First-principles data

| Compound | Space group | System | Functional | Remark | Result |
|---|---|---|---|---|---|
| (110) NbMnFeAl surface | F-43m, no. 216 | 10.4 Å thick | DFT-PBEsol | - | WF 4.6 eV |
| CsBr2 | C2/m, no. 12 | - | DFT-HSE06 | - | isotropic shear modulus μ (Hill approximation) 2.53 GPa; aggregate Young's modulus Y (VRH) 6.90 GPa; Poisson's ratio (Hill) 0.364; longitudinal wave velocity of the polycrystalline aggregate 1.877 km/s; polycrystalline shear wave velocity 0.868 km/s; Debye characteristic temperature from elastic data 79.95 K |
| SrPtPoO6 | P312, no. 149 | - | DFT-HSE06 | - | formation energy -1.2 eV per atom |
| YTaSe4 | C2/c, no. 15 | - | DFT-PBEsol | - | average volume per atom 24 Å³ per atom |
| Ta5MoC5 | P1 | - | DFT-r2SCAN | - | formation energy -0.6 eV per atom |
| MgAu2ZnAl | P3m1 | - | DFT-HSE06 | - | DOS within ~0.2 eV of E_F 0.212 states/eV per atom |
| Ru4NiAl5 | P4/mmm | (110) surface, 8.4 Å film | DFT-HSE06 | doubtful: it includes the strain energy of another functional's geometry | surface formation energy 2.4 J m-2 |
| Pb5Sn2Se2Te5 | Cm, no. 8 | Al_Sn center (next to 3 Se and 3 Te), site fraction 1/6 | revTPSS | doubtful: it includes the strain energy of another functional's geometry | energy of substitution 0.6 eV |